Formula  Case  Functional  Remark  C contribution to the conduction band minimum [%]  E_c(minority spin) − E_c(majority spin) [eV]
InAlP2 in the P-4m2 structure with 12.5% C occupancy of the In sublattice (1.4×10²¹ cm⁻³)  ordered alloy, periodic array of neutral dopants, at the undoped r2SCAN lattice, site symmetry m, no spin-orbit coupling  HSE06 on r²SCAN geometries  not checked against measurements; another form is close in energy, and other methods may prefer it  2.1  -0.065